Compound & Space group & Case & Theory & Result \\
\hline
tetragonal Y$_2$VAsO$_8$ & I$\bar{4}$m2, No. 119 & - & SevenNet-l3i5 (machine-learned potential) & V/N 13.8 Å³ per atom \\
tetragonal discandium carbide (Sc$_2$C) & I4$_1$/amd, No. 141 & using the Sc$_2$O cell parameters & WC & density of electronic states g(E) within roughly 0.2 eV on either side of the Fermi level 0.804 states/eV per atom \\